{"formula": "cristobalite-type boron phosphate", "sg": "I-4", "case": "temperature: 300", "xc": "Boltzmann equation in PET-MAD, on a structure that the potential relaxed and DFT didn't", "directionally averaged lattice contribution to the thermal conductivity at 300 K (MLFF + BTE) [W m-1 K-1]": 45.04, "phonon thermal conductivity in the direction of highest conductivity at 300 K from Boltzmann transport calculations with an ML potential [W m-1 K-1]": 47.51, "κ_L along the lowest-κ direction at 300 K (MLIP, BTE) [W m-1 K-1]": 40.08, "κ_L,max/κ_L,min at 300 K (MLIP, BTE)": 1.19, "average isotopically pure lattice thermal conductivity at 300 K (BTE, machine-learning potential) [W m-1 K-1]": 45.24, "mean ratio of phonon linewidth to phonon frequency at 300 K from the Boltzmann equation with MLIP force constants [%]": 0.73}
{"formula": "Mg3HgTe4", "sg": "P-4m2", "xc": "r2SCAN+rVV10", "heat of formation [eV atom⁻¹]": -0.80}
{"formula": "AlZnNaS3", "sg": "Cc", "xc": "r2SCAN, of the electrons alone, at long wavelengths", "birefringence Δn": 0.029, "refractive index n": 2.052}
{"formula": "Sr3ON4", "sg": "I4/mmm", "xc": "r2SCAN+rVV10", "K_0 [GPa]": 78}
{"formula": "Sn2PbTb(111) surface", "sg": "P4/mmm", "xc": "r2SCAN+rVV10", "surface formation energy [J/m2]": 0.61}
{"formula": "Pb3TlCa4", "sg": "R-3m", "xc": "r2SCAN", "ratio of the two largest principal plasma energies (smaller/larger)": 0.99, "solar absorptivity of a planar surface [%]": 26, "T_vis (daylight, 10 nm thick film) [%]": 55, "−ε_1/ε_2 at 800 nm": 2.54, "reflectance (800 nm) [%]": 86, "difference in reflectivity between polarization directions at a wavelength of 800 nm [points]": 2}
{"formula": "gamma-tellurium dioxide(110) surface", "sg": "P212121", "xc": "r2SCAN", "E_vac − E_VBM [eV]": 6.34}
{"formula": "Sn6Ba5O15", "sg": "P-3m1", "xc": "r2SCAN+rVV10 with independent particles and HSE06's gap, at 589 nm", "birefringence at 589 nm (if below the direct band gap)": 0.025, "refractive index at 589 nm (for photon energies below the direct gap)": 2.16}
{"formula": "Mo4C15O4N3Cl8", "sg": "Amm2", "xc": "r2SCAN, for the best-conducting or the mean polarisation", "ħω_p of the lowest plasmon (most conductive polarisation or polarisation average) [eV]": 2.71}
{"formula": "TaCu2AgSe4", "sg": "P-42m", "case": "temperature: 300", "xc": "r2SCAN", "lattice thermal conductivity κ_L in the c direction at 300 K from the phonon BTE with the r2SCAN functional [W m-1 K-1]": 2.81}
{"formula": "SrAuAl3", "sg": "I4mm", "case": "spin-orbit: if heavy", "xc": "the bands' velocities (r2SCAN, with PBEsol's spin-orbit correction)", "r²SCAN intraband plasma frequency with spin-orbit coupling correction, if any [eV]": 5.30}
{"formula": "MgRb2GeTe4", "sg": "C2/c", "xc": "r2SCAN+rVV10", "heat of formation [eV atom⁻¹]": -0.83}
{"formula": "Be3MgGeN4", "sg": "P3m1", "xc": "r2SCAN", "high-frequency dielectric constant ε_∞": 4.94, "lowest optical phonon frequency at Γ [1/cm]": 150, "max. Gamma-point phonon frequency (incl. LO/TO splitting) [1/cm]": 1007}
{"formula": "AlBeMgAgTe4", "sg": "I-4", "case": "carriers: holes", "xc": "PBEsol, with the gap widened to HSE06's", "optical dielectric constant ε_∞ with the gap opened to match HSE06": 6.7, "static dielectric constant with the band gap corrected to the HSE06 value": 8.8}
{"formula": "Mo7Si", "sg": "Pm-3", "xc": "PBEsol", "ω_ln [meV]": 20.6, "defect-free London length λ_L [nm]": 63, "clean-limit coherence length [nm]": 23, "superconducting gap variation over the Fermi surface [%]": 34, "electron–phonon coupling constant times mean square phonon energy [meV²]": 445}
{"formula": "MgZr2N3", "sg": "P-3m1", "case": "(01-13) surface", "xc": "r2SCAN", "surface formation energy [J/m2]": 1.57}